Calculated properties

transition-state theory on r2SCAN+rVV10 gives the reaction Mo(CO)6 → MoC6O6(NH2)* (in which the surface's Si-N bond parts, with what it took from the surface in brackets) at a full inhibitor layer of hexafluoroacetylacetone (enol) (bound by Hhfac + NH2* → C5HO2F6* + NH3; 1.7 per nm²), less one molecule per cell, on a-Si3N4 slab terminated by NH2 (4.3 nm⁻²) and NH (4.3 nm⁻²) (supercell area 1.16 nm², p_gas = 10 Pa) (remark: not checked against measurements; its edge-sharing tetrahedra may be unusually reactive; one patch of a glass that a learned potential made; the slab has a lower form; with estimated vibrations) a log10(r_net / s⁻¹) per site at 150 °C, competing reactions neglected of -12.1, a log10(r_net / s⁻¹) per site at 250 °C, competing reactions neglected of -10.2 and a log10(r_net / s⁻¹) per site at 350 °C, competing reactions neglected of -9.1.
transition-state theory on ωB97M-V//r2SCAN+rVV10 predicts that the reaction SiH3Cl → SiH3* + Cl* on amorphous SiO2 dried to 1.4 free OH per nm², with strained Si atoms exposed (supercell area 1.45 nm², p_gas = 10 Pa) (remark: r2SCAN+rVV10 missed its lab check on sticking probabilities; one patch of a glass that a learned potential made; the slab has a lower form) has a log10(r_net / s⁻¹) per site at 150 °C, competing reactions neglected of -2.3, a log10(r_net / s⁻¹) per site at 250 °C, competing reactions neglected of -1.8, a log10(r_net / s⁻¹) per site at 350 °C, competing reactions neglected of -1.4 and a log10(r_net / s⁻¹) per site at 450 °C, competing reactions neglected of -1.1.
transition-state theory on r2SCAN+rVV10 gives the reaction Hf(NO3)4 → HfN4O12* (with its ring open) at a full inhibitor layer of bis(dimethylamino)dimethylsilane (bound by SiMe2(NMe2)2 → SiC4H12N* + C2H6N*; 1.3 per nm²), less one molecule per cell, on bare W(110) (1.48 nm² cell, gas at 10 Pa) (remark: not checked against measurements; a product has no bond to the surface, and might desorb; an upper limit; other bonds change too; with estimated vibrations) a log10(r_net / s⁻¹) per site at 150 °C, competing reactions neglected of 4.1, a log10(r_net / s⁻¹) per site at 250 °C, competing reactions neglected of 4.0 and a log10(r_net / s⁻¹) per site at 350 °C, competing reactions neglected of 4.0.
transition-state theory on optB88-vdW//r2SCAN+rVV10 gives the reaction Ru(tmm)(CO)3 → Ru(tmm)(CO)2* + CO (Ru(tmm)(CO)3 = tricarbonyl(trimethylenemethane)ruthenium) at a full inhibitor layer of bis(dimethylamino)dimethylsilane (bound by SiMe2(NMe2)2 + H* → SiC4H12N* + C2H7N; 1.8 per nm²), less one molecule per cell, on amorphous Al2O3 with 7.2 OH per nm² (1.11 nm² cell, gas at 10 Pa) (remark: not checked against measurements; an unconfirmed saddle; one patch of a glass that a learned potential made; the slab has a lower form; with estimated vibrations) a log10(r_net / s⁻¹) per site at 150 °C, competing reactions neglected of -7.7, a log10(r_net / s⁻¹) per site at 250 °C, competing reactions neglected of -6.3 and a log10(r_net / s⁻¹) per site at 350 °C, competing reactions neglected of -5.3.
transition-state theory on r2SCAN+rVV10 predicts that the reaction Ru(dmpd)2 → C14H21Ru* + H* (by C-H scission, on the surface's metal atoms; Ru(dmpd)2 = bis(2,4-dimethylpentadienyl)ruthenium) on bare cubic TaN(100), distorted (supercell area 1.54 nm², p_gas = 10 Pa) (remark: this method missed its lab check on sticking probabilities; includes a rearrangement of the surface; its electronic state is in doubt; other bonds change too; the adsorbed molecule has a nearly broken bond; the ideal slab's distortion is peculiar to this cell) has a log10(r_net / s⁻¹) per site at 150 °C, competing reactions neglected of 4.2, a log10(r_net / s⁻¹) per site at 250 °C, competing reactions neglected of 4.1, a log10(r_net / s⁻¹) per site at 350 °C, competing reactions neglected of 4.1 and a log10(r_net / s⁻¹) per site at 450 °C, competing reactions neglected of 4.1.
transition-state theory on rev-vdW-DF2//r2SCAN+rVV10 predicts that the reaction W(CO)6 → W(CO)5* + CO* at a full inhibitor layer of butanethiol (bound by BuSH → C4H9S* + ½ H2; 5.6 per nm²) on pristine (100) surface of TiN (supercell area 1.78 nm², p_gas = 10 Pa) (remark: not checked against measurements; from a constrained structure, not a true saddle; its electronic state is in doubt; the final products' energy is unknown; the inhibitors move aside, over an unknown barrier; the reference layer relaxed to a lower form; with estimated vibrations) has a log10(r_net / s⁻¹) per site at 150 °C, competing reactions neglected of -69.0, a log10(r_net / s⁻¹) per site at 250 °C, competing reactions neglected of -56.2 and a log10(r_net / s⁻¹) per site at 350 °C, competing reactions neglected of -47.5.
transition-state theory on ωB97M-V//r2SCAN+rVV10 predicts that the reaction O-H* + MoO2Cl2 → O-MoO2Cl* + HCl at a full inhibitor layer of acetic acid (bound by AcOH + OH* → C2H3O2* + H2O; 3.4 per nm²), less one molecule per cell, on amorphous WO3 with an OH density of 4.1 nm⁻², as a model of native W oxide (supercell area 1.46 nm², p_gas = 10 Pa) (remark: not checked against measurements; a structure isn't fully relaxed; one patch of a glass that a learned potential made; with estimated vibrations) has a log10(r_net / s⁻¹) per site at 250 °C, competing reactions neglected of -1.0, a log10(r_net / s⁻¹) per site at 400 °C, competing reactions neglected of -0.9 and a log10(r_net / s⁻¹) per site at 550 °C, competing reactions neglected of -0.8.
transition-state theory on optB88-vdW//r2SCAN+rVV10 predicts that the reaction [C11H19O2]* + Hf(NMe2)4 → NMe2* + [C11H19O2]Hf(NMe2)3* (Hf(NMe2)4 = tetrakis(dimethylamido)hafnium) at a full inhibitor layer of 2,2,6,6-tetramethyl-3,5-heptanedione (enol) (bound by Hthd → C11H19O2* + ½ H2; 1.3 per nm²) on bare Cu(111) (1.48 nm² cell, gas at 10 Pa) (remark: not checked against measurements; a product has no bond to the surface, and might desorb; an unconfirmed saddle; the product can fall back, so it assumes a further step that takes 1 s; with estimated vibrations) has a log10(r_net / s⁻¹) per site at 150 °C, competing reactions neglected of 4.1, a log10(r_net / s⁻¹) per site at 250 °C, competing reactions neglected of 2.9 and a log10(r_net / s⁻¹) per site at 350 °C, competing reactions neglected of -0.5.
transition-state theory on ωB97M-V//r2SCAN+rVV10 gives the reaction Si-H* + GeH4 → Si-GeH3* + H2 on Si(100)-(2×1) with two H per dimer, one on each dimer atom (supercell area 1.18 nm², p_gas = 10 Pa) (remark: r2SCAN+rVV10 missed its lab check on sticking probabilities; a lower path may exist; an upper limit; with estimated vibrations) a log10(r_net / s⁻¹) per site at 150 °C, competing reactions neglected of -28.0, a log10(r_net / s⁻¹) per site at 250 °C, competing reactions neglected of -22.2, a log10(r_net / s⁻¹) per site at 350 °C, competing reactions neglected of -18.2 and a log10(r_net / s⁻¹) per site at 450 °C, competing reactions neglected of -15.4.
transition-state theory on optB88-vdW//r2SCAN+rVV10 gives the reaction N-H* + MoCl5 → N-MoCl4* + HCl at a full inhibitor layer of (dimethylamino)trimethylsilane (bound by SiMe3(NMe2) + H* → SiC3H9* + C2H7N; 2.5 per nm²), less one molecule per cell, on amorphous Si2N2O substrate exposing 1.7 NH2, 3.4 OH and 3.4 NH sites per square nanometer (supercell area 1.18 nm², p_gas = 10 Pa) (remark: not checked against measurements; its edge-sharing tetrahedra may be unusually reactive; one patch of a glass that a learned potential made; the slab has a lower form; with estimated vibrations) a log10(r_net / s⁻¹) per site at 250 °C, competing reactions neglected of -3.1, a log10(r_net / s⁻¹) per site at 400 °C, competing reactions neglected of -2.8 and a log10(r_net / s⁻¹) per site at 550 °C, competing reactions neglected of -2.6.
transition-state theory on r2SCAN+rVV10 gives the reaction OH* + Hacac → acac* + H2O (Hacac = acetylacetone (enol)) on Cu2O(100) with bridging OH at an areal density of 5.6/nm², standing in for copper's native oxide (supercell area 1.43 nm², p_gas = 10 Pa) (remark: this method missed its lab check on sticking probabilities) a log10(r_net / s⁻¹) per site at 150 °C, competing reactions neglected of 1.4, a log10(r_net / s⁻¹) per site at 250 °C, competing reactions neglected of 1.0, a log10(r_net / s⁻¹) per site at 350 °C, competing reactions neglected of 0.8 and a log10(r_net / s⁻¹) per site at 450 °C, competing reactions neglected of 0.6.
transition-state theory on rev-vdW-DF2//r2SCAN+rVV10 gives the reaction O-H* + HfCp2Cl2 → O-Hf(C5H5)2Cl* + HCl (HfCp2Cl2 = dichlorobis(cyclopentadienyl)hafnium) at a full inhibitor layer of bis(dimethylamino)dimethylsilane (bound by SiMe2(NMe2)2 + H* → SiC4H12N* + C2H7N; 1.7 per nm²), less one molecule per cell, on amorphous HfO2 surface bearing 6.7 OH groups per nm² (supercell area 1.19 nm², p_gas = 10 Pa) (remark: not checked against measurements; from a constrained structure, not a true saddle; one patch of a glass that a learned potential made; with estimated vibrations) a log10(r_net / s⁻¹) per site at 150 °C, competing reactions neglected of -4.5, a log10(r_net / s⁻¹) per site at 250 °C, competing reactions neglected of -3.7 and a log10(r_net / s⁻¹) per site at 350 °C, competing reactions neglected of -3.1.
transition-state theory on optB88-vdW//r2SCAN+rVV10 predicts that the reaction C2H3O2* → CH3* + CO2 at a full inhibitor layer of acetic acid (bound by AcOH → C2H3O2* + ½ H2; 6.8 per nm²) on bare cobalt(0001) (A = 1.47 nm² per cell) (remark: r2SCAN+rVV10 missed its lab check on layers' densities and losses; faster ways of decomposing weren't searched; other bonds change too; with estimated vibrations) has a log10(r_net / s⁻¹) per site at 150 °C, competing reactions neglected of -13.8, a log10(r_net / s⁻¹) per site at 250 °C, competing reactions neglected of -8.6, a log10(r_net / s⁻¹) per site at 350 °C, competing reactions neglected of -5.1 and a log10(r_net / s⁻¹) per site at 450 °C, competing reactions neglected of -2.6.
transition-state theory on r2SCAN+rVV10 predicts that the reaction butanal → C4H7O* + H* (by C-H scission) on native oxide of molybdenum, modeled as amorphous MoO3 with 4.1 OH per nm² (supercell area 1.46 nm², p_gas = 10 Pa) (remark: this method missed its lab check on sticking probabilities; from a constrained structure, not a true saddle; its electronic state is in doubt; one patch of a glass that a learned potential made; other bonds change too; the product can fall back, so it assumes a further step that takes 1 s; with estimated vibrations) has a log10(r_net / s⁻¹) per site at 150 °C, competing reactions neglected of -16.3, a log10(r_net / s⁻¹) per site at 250 °C, competing reactions neglected of -13.4, a log10(r_net / s⁻¹) per site at 350 °C, competing reactions neglected of -11.5 and a log10(r_net / s⁻¹) per site at 450 °C, competing reactions neglected of -10.7.
transition-state theory on HSE06-D3(BJ)//r2SCAN+rVV10 gives the reaction HfCpCl3 → Hf(C5H5)Cl2* + Cl* (HfCpCl3 = trichloro(cyclopentadienyl)hafnium) on amorphous Ta2O5 surface bearing 4.7 OH groups per nm² (supercell area 1.27 nm², p_gas = 10 Pa) (remark: r2SCAN+rVV10 missed its lab check on sticking probabilities; includes a surface proton's move; one patch of a glass that a learned potential made; the product can fall back, so it assumes a further step that takes 1 s; the saddle may be that of another motion; the slab has a lower form) a log10(r_net / s⁻¹) per site at 150 °C, competing reactions neglected of -1.9, a log10(r_net / s⁻¹) per site at 250 °C, competing reactions neglected of -1.4, a log10(r_net / s⁻¹) per site at 350 °C, competing reactions neglected of -1.0 and a log10(r_net / s⁻¹) per site at 450 °C, competing reactions neglected of -1.1.
transition-state theory on rev-vdW-DF2//r2SCAN+rVV10 predicts that the reaction Ru(tmm)(CO)3 → C7H5O3Ru* + H* (by C-H scission; Ru(tmm)(CO)3 = tricarbonyl(trimethylenemethane)ruthenium) at a full inhibitor layer of benzenethiol (bound by PhSH → C6H5* + S* + ½ H2; 1.9 per nm²) on bare Ru(0001) (1.57 nm² cell, gas at 10 Pa) (remark: not checked against measurements; assumes that the H is carried off; the inhibitors move aside, over an unknown barrier; with estimated vibrations) has a log10(r_net / s⁻¹) per site at 150 °C, competing reactions neglected of -15.0, a log10(r_net / s⁻¹) per site at 250 °C, competing reactions neglected of -12.4 and a log10(r_net / s⁻¹) per site at 350 °C, competing reactions neglected of -10.5.